{"compound": "Li4Nb3V3Sb2O16", "space_group": "Cm, #8", "method": "r²SCAN+U", "effective electron mass in the b direction [m₀]": 2.4, "electron effective mass along [100] [m₀]": 9.2}
{"compound": "CsAs2S4", "space_group": "P-1, #2", "method": "r²SCAN+rVV10", "electron effective mass me* (7° off the b-axis) [m₀]": 0.42, "electron effective mass at 10° from the c axis [m₀]": 1.9, "electron effective mass at 5° from the normal to the bc plane [m₀]": 2.4}
{"compound": "TlP2", "space_group": "P2_1/c, #14", "method": "r²SCAN+rVV10", "effective electron mass in the b direction [m₀]": 0.36, "electron effective mass at 4° from the c axis [m₀]": 0.49, "electron effective mass at 4° from the normal to the bc plane [m₀]": 1.0}
{"compound": "C14H14Cl2FeN3O3", "space_group": "P-1, #2", "method": "r²SCAN+rVV10", "electron effective mass at 13° from [1−10] [m₀]": 37}